r2SCAN predicts that P replacing N at a mixed edge–screw threading dislocation with an a+c Burgers vector in AlN in #186 (1/3⟨11-23⟩(11̄00) slip system, dislocation line along [0001], lowest-energy core configuration found, 1 defect per 10.0 Å of dislocation length) has a nearest-neighbour distance of P in the bulk, charge state 0 of 2.19 Å, a Lowdin charge of P, bulk defect in charge state 0 of -0.51 e and a defect-induced volume change upon relaxation in the bulk, charge 0 of 15.2 Å3.